Simulation summary

Task: estimate the optB88-vdW//rev-vdW-DF2 result for CH3CH2OH* dissociation into CH3CH2O* + H* on the Ru(0001) surface at an acac coverage of 2.5 nm⁻² (1.59 nm² cell, acac: acetylacetonate) (remark: the same calculation in rev-vdW-DF2 missed its lab check on clean surfaces' barriers; the barrier may be too high, as the path starts above the reactants' lowest state; the clean surface's cell may differ in width).
Answer: coverage-induced shift of the transition-state energy from its clean-surface value, both relative to the gas phase 0.05 eV